First-principles data

Crystal  Space group  Method  Result
quadruple perovskite calcium copper ruthenate  -  the RPA on formation and cohesion (on r²SCAN's orbitals)  RPA atomization energy per atom 4.52 eV per atom; formation energy E_f at the RPA level -1.16 eV per atom
PtCrO4  I41md  r²SCAN  calculated bandgap 0.00 eV